DFT results

* Hf$_{0.5}$Zr$_{0.5}$O$_{2}$ with the monoclinic P21/c structure and 6.25% cationic substitution by Ti, epitaxial constraint: polar phase (001), biaxial strain +2%, orientation of lowest energy for this phase, 1 SQS, Hf$_{15}$Zr$_{15}$Ti$_{2}$O$_{64}$: r²SCAN+rVV10 mean Born charge of titanium 5.14 e, mean Born charge of hafnium 5.20 e, mean Born charge of zirconium 5.28 e, mean Born charge of oxygen -2.62 e